bare WO3(001) in the monoclinic phase, reaction NH3 → NH2* + H* (dissociative adsorption), A = 1.08 nm² per surface cell
functional: r²SCAN+rVV10
bond distance of the new H-O bond in the product state: 0.96 Å
bond distance of the new N-W bond in the product state: 1.99 Å